1. intermetallic Sr<sub>2</sub>Au<sub>3</sub>CuGa<sub>4</sub> (C222), neutral N interstitial defect, calculated in a cell of 30 atoms: AM05 mean density of states in a window of roughly ±0.4 eV centred on E<sub>F</sub> 0.396 states/eV per atom
2. LaIr2GeP (Cmme), Si substituting for Ge, 1 in 6: PBEsol mean density of states in a window of roughly ±0.4 eV centred on E<sub>F</sub> 0.524 states/eV per atom
3. Al<sub>3</sub>AuHf<sub>3</sub>NiPd (P3), neutral missing Hf atom, calculated in a cell of 27 atoms: r2SCAN mean density of states in a window of roughly ±0.4 eV centred on E<sub>F</sub> 0.528 states/eV per atom
4. C15 TiCo2 (Fd-3m), Ga substituting for Ti, 1 in 8: LDA mean density of states in a window of roughly ±0.4 eV centred on E<sub>F</sub> 1.417 states/eV per atom
5. intermetallic Ti<sub>2</sub>Rh (I4/mmm), Nb substitutional on Ti, 10% Nb-doped: HSE06 mean density of states in a window of roughly ±0.4 eV centred on E<sub>F</sub> 0.337 states/eV per atom
6. Ba<sub>2</sub>SrAlO (barium strontium aluminum oxide) (P4/mmm): PBEsol mean density of states in a window of roughly ±0.4 eV centred on E<sub>F</sub> 0.673 states/eV per atom, Hill shear modulus 22.44 GPa, polycrystalline Young's modulus (Hill) 56.34 GPa, maximum phonon frequency at Γ (simulation cell) 229.1 cm^-1, Poisson's ratio (Voigt–Reuss–Hill average) 0.255, longitudinal acoustic velocity (polycrystalline average) 3.880 km s⁻¹
7. In<sub>3</sub>Te<sub>4</sub> (indium telluride) (R-3m): OFR2 mean density of states in a window of roughly ±0.4 eV centred on E<sub>F</sub> 0.243 states/eV per atom
8. trigonal BaSi2 (P-3m1), Sc substituting for Ba, 11.1% Sc: r²SCAN+SOC mean density of states in a window of roughly ±0.4 eV centred on E<sub>F</sub> 0.272 states/eV per atom
9. Ba2Al4Si3Ge (C222), As substituting for Si (5-fold site), 1 in 9: PBEsol mean density of states in a window of roughly ±0.4 eV centred on E<sub>F</sub> 0.386 states/eV per atom
10. CdI2-type palladium ditelluride: HISS mean density of states in a window of roughly ±0.4 eV centred on E<sub>F</sub> 0.370 states/eV per atom
11. Mn<sub>2</sub>Ge (manganese germanide) (P6<sub>3</sub>/mmc), As substitutional on Ge, 16.7% As-doped: r2SCAN mean density of states in a window of roughly ±0.4 eV centred on E<sub>F</sub> 0.533 states/eV per atom, near-E<sub>F</sub> spin polarization -16.55 %, net spin magnetization integrated over the cell 38.78 μB, maximum local spin moment 3.483 μB
12. Au2Cu13 (P-1): BEEF-vdW mean density of states in a window of roughly ±0.4 eV centred on E<sub>F</sub> 0.278 states/eV per atom
13. HfNb2C3 (P-3m1): r²SCAN+SOC mean density of states in a window of roughly ±0.4 eV centred on E<sub>F</sub> 0.289 states/eV per atom
14. intermetallic Mg<sub>3</sub>Pt<sub>3</sub>Zn<sub>2</sub> (P6<sub>3</sub>/mcm), Al substitutional on Zn, on 1 of 8 sublattice sites: LDA mean density of states in a window of roughly ±0.4 eV centred on E<sub>F</sub> 0.373 states/eV per atom
15. Hf3ZrS7Te (P3m1), Bi substituting for Zr, 1 in 4: r²SCAN+D3(BJ) mean density of states in a window of roughly ±0.4 eV centred on E<sub>F</sub> 0.127 states/eV per atom
16. intermetallic NbAu<sub>2</sub> (P6/mmm), Ti substitutional on Au, on 1 of 18 sublattice sites: r2SCAN mean density of states in a window of roughly ±0.4 eV centred on E<sub>F</sub> 0.501 states/eV per atom, near-E<sub>F</sub> spin polarization 14.16 %, maximum local spin moment 0.971 μB